Crystal, Case, Functional, d_min(Zn-Zn) in the cluster [Å], Minimum distance to surface F atoms [Å], Cluster net charge from Bader analysis [e], net Hirshfeld spin moment of the cluster [μ_B], "Metal–support adhesion energy of the whole cluster, with the free cluster held in its adsorbed shape (positive if bound) [eV]"
2-atom Zn cluster on α-cristobalite SiO2(101) at 4.9 F nm⁻², most stable flat-lying geometry, r2SCAN+rVV10, 2.93, 3.49, 0.08, 0.0, 0.27